| compound | system | theory | ¹⁴N Fermi contact hyperfine constant [MHz] | b(¹⁴N) in A∥ = a + 2b [MHz] | ¹⁴N NQCC [MHz] | asymmetry parameter η | local spin population from Voronoi analysis [electrons] | site-projected net spin of s character (PAW sphere) [electrons] |
|---|---|---|---|---|---|---|---|---|
| beta-silicon nitride | substitutional gallium on the silicon site (GaSi), charge 0, spin 1/2, about Cs symmetry, nucleus: N with 2 Si at 1.77 Å and 1 Ga at 1.95 Å, with the most spin | DFT-HSE06 | 27.0 | 35.0 | 3.77 | 0.33 | 0.705 | 0.019 |